We ran DFT-r2SCAN on La2NiRh2 [Cmce] and found that its n(Rh 4d) per atom summed over filled states is 8.3 and its centre of gravity of the occupied Rh 4d states with respect to the Fermi energy is -2.53 eV.

When Cr2Ni9As [P-1] is calculated with DFT-r2SCAN, the n(Cr 3d) per atom summed over filled states is 5.1, the centre of gravity of the occupied Cr 3d states with respect to the Fermi energy is -2.40 eV, the n(Ni 3d) per atom summed over filled states is 8.8, the centre of gravity of the occupied Ni 3d states with respect to the Fermi energy is -2.04 eV, the n(As 4s) per atom summed over filled states is 1.6 and the centre of gravity of the occupied As 4s states with respect to the Fermi energy is -12.80 eV.

We ran r2SCAN+U on MgNiFeO(PO4)2 [Pnma] and found that its n(Ni 3d) per atom summed over filled states is 8.1, its band center ε_3d − E_VBM of occupied Ni states is -3.14 eV, its n(Fe 3d) per atom summed over filled states is 5.6, its band center ε_3d − E_VBM of occupied Fe states is -5.82 eV, its n(P 3p) per atom summed over filled states is 1.0 and its band center ε_3p − E_VBM of occupied P states is -5.55 eV.

When C14Cl10 [P-1] is calculated with r2SCAN+rVV10, the n(C 2p) per atom summed over filled states is 2.8, the n(Cl 3p) per atom summed over filled states is 5.0 and the band center ε_3p − E_VBM of occupied Cl states is -3.99 eV.

We ran r2SCAN+U on NiCoPuO6 [P-31c] and found that its n(Ni 3d) per atom summed over filled states is 8.1, its band center ε_3d − E_VBM of occupied Ni states is -3.02 eV, its n(Co 3d) per atom summed over filled states is 7.1, its band center ε_3d − E_VBM of occupied Co states is -2.67 eV, its n(Pu 6d) per atom summed over filled states is 1.5 and its band center ε_6d − E_VBM of occupied Pu states is -4.51 eV.

When Rb2Pa(IO3)6 [R-3] is calculated with DFT-r2SCAN, the n(I 5p) per atom summed over filled states is 2.1, the band center ε_5p − E_VBM of occupied I states is -8.18 eV, the n(O 2p) per atom summed over filled states is 4.8 and the band center ε_2p − E_VBM of occupied O states is -5.43 eV.

We ran r2SCAN+rVV10 on Th4Si2AsSe [I4/mmm] and found that its n(Th 6d) per atom summed over filled states is 2.7, its centre of gravity of the occupied Th 6d states with respect to the Fermi energy is -2.81 eV, its n(Th 5f) per atom summed over filled states is 0.5, its centre of gravity of the occupied Th 5f states with respect to the Fermi energy is -1.71 eV, its n(Si 3p) per atom summed over filled states is 2.9 and its centre of gravity of the occupied Si 3p states with respect to the Fermi energy is -1.97 eV.

We ran DFT-r2SCAN on BaPt2In5 [Immm] and found that its n(In 5p) per atom summed over filled states is 2.1 and its centre of gravity of the occupied In 5p states with respect to the Fermi energy is -3.27 eV.

When potassium hexacyanoferrate(III) (K3Fe(CN)6) [P21/c] is calculated with DFT-r2SCAN, the n(K 3p) per atom summed over filled states is 6.0, the band center ε_3p − E_VBM of occupied K states is -11.80 eV, the n(Fe 3d) per atom summed over filled states is 6.6, the band center ε_3d − E_VBM of occupied Fe states is -2.14 eV, the n(C 2p) per atom summed over filled states is 2.5 and the band center ε_2p − E_VBM of occupied C states is -3.37 eV.

When Mg9InSn2 [P4/mmm] is calculated with DFT-r2SCAN, the n(Sn 5p) per atom summed over filled states is 4.2 and the centre of gravity of the occupied Sn 5p states with respect to the Fermi energy is -2.75 eV.

We ran DFT-r2SCAN on MgPdAu [Cm] and found that its n(Pd 4d) per atom summed over filled states is 9.6, its centre of gravity of the occupied Pd 4d states with respect to the Fermi energy is -2.80 eV, its n(Au 5d) per atom summed over filled states is 9.8 and its centre of gravity of the occupied Au 5d states with respect to the Fermi energy is -4.87 eV.

We ran DFT-r2SCAN on Y3Au2Ga3 [Cmcm] and found that its n(Y 4d) per atom summed over filled states is 2.0, its centre of gravity of the occupied Y 4d states with respect to the Fermi energy is -2.28 eV, its n(Au 5d) per atom summed over filled states is 9.5, its centre of gravity of the occupied Au 5d states with respect to the Fermi energy is -5.20 eV, its n(Ga 4s) per atom summed over filled states is 1.2 and its centre of gravity of the occupied Ga 4s states with respect to the Fermi energy is -6.51 eV.

We ran DFT-r2SCAN on RaLaMgRuO6 [I-4] and found that its n(O 2p) per atom summed over filled states is 5.0 and its band center ε_2p − E_VBM of occupied O states is -2.67 eV.

When La2Rh3AlSi4 [P-4m2] is calculated with DFT-r2SCAN, the n(Al 3p) per atom summed over filled states is 2.1, the centre of gravity of the occupied Al 3p states with respect to the Fermi energy is -4.20 eV, the n(Si 3p) per atom summed over filled states is 2.8 and the centre of gravity of the occupied Si 3p states with respect to the Fermi energy is -3.34 eV.

When Ba5ZnI4 [I4/m] is calculated with r2SCAN+rVV10, the n(Ba 5p) per atom summed over filled states is 6.0, the centre of gravity of the occupied Ba 5p states with respect to the Fermi energy is -14.90 eV, the n(Zn 3d) per atom summed over filled states is 10, the centre of gravity of the occupied Zn 3d states with respect to the Fermi energy is -7.04 eV, the n(I 5p) per atom summed over filled states is 5.7 and the centre of gravity of the occupied I 5p states with respect to the Fermi energy is -5.46 eV.

When C6H14ClEuN10O7 [P-1] is calculated with r2SCAN+rVV10, the n(Cl 3p) per atom summed over filled states is 5.6 and the band center ε_3p − E_VBM of occupied Cl states is -1.32 eV.

We ran r2SCAN+U on LiBa2PuO6 [Fm-3m] and found that its n(Ba 5p) per atom summed over filled states is 5.9, its band center ε_5p − E_VBM of occupied Ba states is -10.69 eV, its n(Pu 6d) per atom summed over filled states is 1.8, its band center ε_6d − E_VBM of occupied Pu states is -3.19 eV, its n(Pu 5f) per atom summed over filled states is 4.8 and its band center ε_5f − E_VBM of occupied Pu states is -1.90 eV.

When FrK3Se2 [Pmc21] is calculated with r2SCAN+rVV10, the n(K 3p) per atom summed over filled states is 6.0, the band center ε_3p − E_VBM of occupied K states is -13.61 eV, the n(Se 4p) per atom summed over filled states is 5.4 and the band center ε_4p − E_VBM of occupied Se states is -0.46 eV.

When Ca3Al2Ge3 [Pnma] is calculated with DFT-r2SCAN, the n(Al 3p) per atom summed over filled states is 2.2, the centre of gravity of the occupied Al 3p states with respect to the Fermi energy is -4.10 eV, the n(Ge 4s) per atom summed over filled states is 1.4, the centre of gravity of the occupied Ge 4s states with respect to the Fermi energy is -8.62 eV, the n(Ge 4p) per atom summed over filled states is 3.7 and the centre of gravity of the occupied Ge 4p states with respect to the Fermi energy is -2.40 eV.

We ran DFT-r2SCAN on La2ZnSn [Fm-3m] and found that its n(La 5d) per atom summed over filled states is 2.4, its centre of gravity of the occupied La 5d states with respect to the Fermi energy is -1.82 eV, its n(La 4f) per atom summed over filled states is 0.2, its centre of gravity of the occupied La 4f states with respect to the Fermi energy is -1.20 eV, its n(Zn 3d) per atom summed over filled states is 10 and its centre of gravity of the occupied Zn 3d states with respect to the Fermi energy is -7.34 eV.

When AlTa4S8 [F-43m] is calculated with DFT-r2SCAN, the n(Al 3p) per atom summed over filled states is 1.6, the n(Ta 5d) per atom summed over filled states is 3.9, the n(S 3p) per atom summed over filled states is 4.5 and the centre of gravity of the occupied S 3p states with respect to the Fermi energy is -4.54 eV.

We ran DFT-r2SCAN on K3(S2O7)(HSO4) [P21/c] and found that its n(K 3p) per atom summed over filled states is 6.0, its band center ε_3p − E_VBM of occupied K states is -10.77 eV, its n(H 1s) per atom summed over filled states is 0.4, its band center ε_1s − E_VBM of occupied H states is -8.46 eV, its n(S 3p) per atom summed over filled states is 1.3 and its band center ε_3p − E_VBM of occupied S states is -6.11 eV.

When V4Rh5Sb5 [I-4] is calculated with DFT-r2SCAN, the n(Sb 5p) per atom summed over filled states is 3.5 and the band center ε_5p − E_VBM of occupied Sb states is -3.29 eV.

When La2Ag3Ga [Pmm2] is calculated with DFT-r2SCAN, the n(Ga 4s) per atom summed over filled states is 1.3, the centre of gravity of the occupied Ga 4s states with respect to the Fermi energy is -6.21 eV, the n(Ga 4p) per atom summed over filled states is 2.3 and the centre of gravity of the occupied Ga 4p states with respect to the Fermi energy is -1.80 eV.

We ran DFT-r2SCAN on La2Ir3PtP4 [P-4m2] and found that its n(Pt 5d) per atom summed over filled states is 8.8, its centre of gravity of the occupied Pt 5d states with respect to the Fermi energy is -4.13 eV, its n(P 3p) per atom summed over filled states is 3.5 and its centre of gravity of the occupied P 3p states with respect to the Fermi energy is -4.93 eV.

When AgIn2SbTe2 [Cmc21] is calculated with r2SCAN+rVV10, the n(Ag 4d) per atom summed over filled states is 9.9, the band center ε_4d − E_VBM of occupied Ag states is -4.31 eV, the n(In 5s) per atom summed over filled states is 1.2, the band center ε_5s − E_VBM of occupied In states is -6.19 eV, the n(In 5p) per atom summed over filled states is 1.7 and the n(Sb 5s) per atom summed over filled states is 1.6.

When Ti6MoFe5 [Immm] is calculated with DFT-r2SCAN, the n(Ti 3d) per atom summed over filled states is 2.9, the centre of gravity of the occupied Ti 3d states with respect to the Fermi energy is -1.85 eV, the n(Mo 4d) per atom summed over filled states is 5.6, the centre of gravity of the occupied Mo 4d states with respect to the Fermi energy is -1.80 eV, the n(Fe 3d) per atom summed over filled states is 6.9 and the centre of gravity of the occupied Fe 3d states with respect to the Fermi energy is -1.90 eV.

We ran DFT-r2SCAN on BaPdAuGaSn [P4/nmm] and found that its n(Ba 5p) per atom summed over filled states is 6.0, its centre of gravity of the occupied Ba 5p states with respect to the Fermi energy is -13.51 eV, its n(Pd 4d) per atom summed over filled states is 9.4, its centre of gravity of the occupied Pd 4d states with respect to the Fermi energy is -3.14 eV, its n(Au 5d) per atom summed over filled states is 9.6 and its centre of gravity of the occupied Au 5d states with respect to the Fermi energy is -4.89 eV.

We ran r2SCAN+rVV10 on FrCuCrTe3 [P21/m] and found that its n(Te 5p) per atom summed over filled states is 4.6 and its centre of gravity of the occupied Te 5p states with respect to the Fermi energy is -2.50 eV.

We ran r2SCAN+rVV10 on C7H5F2NO [P21] and found that its n(N 2p) per atom summed over filled states is 3.8, its band center ε_2p − E_VBM of occupied N states is -5.87 eV, its n(F 2p) per atom summed over filled states is 5.3 and its band center ε_2p − E_VBM of occupied F states is -5.90 eV.

When BaLa5Zn4 [P4/mmm] is calculated with DFT-r2SCAN, the n(Ba 5p) per atom summed over filled states is 6.0, the centre of gravity of the occupied Ba 5p states with respect to the Fermi energy is -14.39 eV, the n(La 5d) per atom summed over filled states is 2.6, the centre of gravity of the occupied La 5d states with respect to the Fermi energy is -1.38 eV, the n(La 4f) per atom summed over filled states is 0.1 and the centre of gravity of the occupied La 4f states with respect to the Fermi energy is -0.88 eV.

We ran DFT-r2SCAN on Fe5Ir [Cmmm] and found that its n(Fe 3d) per atom summed over filled states is 6.7, its centre of gravity of the occupied Fe 3d states with respect to the Fermi energy is -2.60 eV, its n(Ir 5d) per atom summed over filled states is 8.1 and its centre of gravity of the occupied Ir 5d states with respect to the Fermi energy is -3.41 eV.